First-principles data

- elementary step Si3H8* → SiH3SiH2SiH2* + H* on the Co/Si-terminated CoSi(100) surface precovered by 1.3 iPr-amd nm⁻², 1.56 nm² cell, iPr-amd: N,N'-diisopropylacetamidinate: optB88-vdW//rev-vdW-DF2 (remark: not checked against measurements; an adsorbate has partly split; an adsorbed state may be short-lived; it may split as it lands) reaction energy for separately adsorbed reactants and products 0.09 eV
- amorphous Ga-Zn mixed oxide with a molar Ga-to-Zn ratio of 1:1, Ga atom (bonded to 4 O; 3.72 Å from the defect) at interstitial H (charge +1; as a hydroxyl; nearest metals Ga at 2.4 Å, Zn at 2.4 Å, Ga at 2.7 Å, Ga at 2.7 Å and Zn at 2.9 Å): LAK on r²SCAN geometries (remark: such values missed their lab check; a learned potential made the glass; includes a lasting rearrangement of the glass) ⁷¹Ga quadrupole coupling C_Q (eQV_zz/h) -12.1 MHz
- clean Co(0001), ordered monolayer of the phosphonic acid C10H6F17O3P (R-PO(OH)2 → RPO3H* + ½ H2, R = 1H,1H,2H,2H-perfluorodecyl), 2.72 molecules per nm², 1 per cell: rev-vdW-DF2 (remark: not checked against measurements; uncertain by about 0.2 μB) spin moment change Δm_s of the FM slab on coating 0.0 μB per molecule
- one additional S atom incorporated in an amorphous W2N matrix, in one cell, at the highest saddle of the easiest endless path, with nearby atoms W 2.28, W 2.28, W 2.32, W 2.36, N 2.40, N 2.58, W 2.86 Å away, without zero-point energy: PBEsol on rescaled r²SCAN geometries (remark: not checked against measurements; an unconverged hop may be higher; for H in metallic glasses such barriers are mostly above the measured ones; a learned potential made the glass) activation energy for permeation per atom relative to triplet S2 gas 1.25 eV
- amorphous form of Ga2O3, O atom (bonded to 3 Ga; 3.93 Å from the defect) at interstitial H (charge -1; as a hydroxyl; nearest metals Ga at 2.3 Å, Ga at 2.3 Å, Ga at 2.4 Å, Ga at 2.5 Å and Ga at 2.9 Å): r2SCAN meta-GGA (remark: not checked against measurements; a learned potential made the glass; metals trap two of the electrons; includes a lasting rearrangement of the glass; without the cell's charged background, about 0.2 eV higher per unit of positive charge; with the core hole its sign may differ) O 1s binding energy shift without final-state effects, relative to the O average in the defect-free film 0.24 eV, O 1s binding energy shift in the initial-state approximation, relative to the same atom without the defect 0.34 eV
- amorphous GeSe network, one He atom, at one cell's lowest site, centred 3.56 Å from the nearest atom of the undisturbed glass, closest contact He to Se 3.56 Å: r²SCAN on r²SCAN+rVV10 geometries (remark: not checked against measurements; a learned potential made the glass) insertion energy (from the gas phase, negative when bound) 0.01 eV
- clean Mo(110), band of the rock of CH3 bonded to three Mo (the higher in wavenumber of 2 such; one mode per cell) at the reacting site after the step AlMe3 → AlMe2* + Me*, 1.1 nm² cell: r²SCAN+rVV10 (remark: such values missed their lab check in r2SCAN+rVV10; the product may have lower forms) harmonic frequency 586 cm^-1, harmonic frequency with H replaced by D 438 cm^-1
- interstitial H in amorphous In-Sn oxide (In:Sn = 1:1), mean over sites: HISS (remark: a learned potential made the glass; leaves out levels buried in the valence band, so may be too shallow) position of the filled H Kohn–Sham state relative to the CBM at charge -1 -2.51 eV
- amorphous 5:1:3 indium-gallium-zinc oxide, O atom (bonded to 3 In and 1 Zn; 3.30 Å from the defect) at an O vacancy with one H 3.0 Å away (charge -1; as H on metal; the missing O was bonded to 1 Ga and 2 Zn; the metals nearest to the vacant site are Ga at 1.6 Å, Zn at 1.7 Å, Zn at 2.0 Å, Zn at 3.0 Å and Zn at 3.2 Å): r2SCAN meta-GGA (remark: not checked against measurements; a learned potential made the glass; it may ionize in a larger cell; metals trap two of the electrons, and in HSE06 such forms are almost never as stable as charge +1; without the cell's charged background, about 0.2 eV higher per unit of positive charge; with the core hole its sign may differ) O 1s binding energy shift without final-state effects, relative to the O average in the defect-free film -0.07 eV, O 1s binding energy shift in the initial-state approximation, relative to the same atom without the defect -0.14 eV
- an extra P atom in amorphous Ni50Zr50, relaxed from the largest voids, mean over sites: RPBE on r²SCAN geometries (remark: the same calculation in r2SCAN missed its lab check; a learned potential made the glass; single hops understate the barrier to diffusion) min E_m (single hop) 0.83 eV
- TiCo [Pm-3m], interstitial carbon diffusion: PBEsol on rescaled r²SCAN geometries (remark: not checked against measurements; run without spin, though r2SCAN and PBEsol would make the crystal ferromagnetic; the whole cell distorts at a saddle, so it may depend much on the cell's size; reaching this path from the most stable site may cost more) 3D migration energy barrier E_m without zero-point correction 1.72 eV, activation energy for three-dimensional migration including r2SCAN zero-point energy 1.67 eV
- MgO [Fm-3m], Pd on Mg's site, net spin 2 μB at charge 0 and 1 μB at charge -1: HSE06 hybrid DFT (remark: from an extrapolated curve; such barriers missed their lab check, and real ones can be far lower) classical thermal barrier for electron capture from the 1D configuration-coordinate model, starting charge state 0 0.16 eV